Calculated properties

## RbPuAs2O8 (space group P-1, #2)
r2SCAN meta-GGA results
hole effective mass at 2° from the b axis: 6.2 m_0

## TcKCl3 (space group C2/c, #15)
r2SCAN+rVV10 results
hole effective mass along a direction 6° from [101]: 6.0 m_0
mh* (∥ b): 8.7 m_0
hole effective mass along a direction 3° from [10−1]: 35 m_0

## ScSr2HO3 (space group P4/nmm, #129)
r2SCAN meta-GGA results
mh* (ab plane): 2.9 m_0
c-axis hole effective mass: 2.8 m_0

## C5H11N2O5P (space group P-1, #2)
r2SCAN+rVV10 results
mh at 6° to [100]: 2.7 m_0
hole effective mass mh* at 9° from the b* axis: 4.7 m_0